Simulation summary

ordered ThSe0.5S2.5 (Pm), two-dimensional (2D) nanosheet, 2 layers by rVV10 (remark: doubtful) => E_vac − E_VBM 6.27 eV
CdZnW2O8 (P2), F substituting for O (site 2 of 4), 12.5% F by HSE03 => calculated width of the largest electronic gap close to EF 2.867 eV, calculated energy gap between occupied and unoccupied states 0.828 eV, total magnetization of the cell 1 μ_B, largest atomic spin magnetic moment 0.814 μ_B